[DD-PBE0 on HSE06 geometries] α-GaN, rhodium interstitial defect, charge +2, spin 1/2, about Cs symmetry: total spin-up minus spin-down population of the Ga atoms = 0.04 electrons, total spin-up minus spin-down population of the N atoms = 0.30 electrons, total spin-up minus spin-down population of the Rh atoms = 0.65 electrons